Gd2WO6 (P2_12_12_1), interstitial Cu (Cu_i)
functional: r²SCAN
binding energy for single-Cu insertion: -2.65 eV
effective volume of one added copper atom: 6.4 Å³
change in total magnetization of the cell upon insertion of one Cu atom: 1 μ_B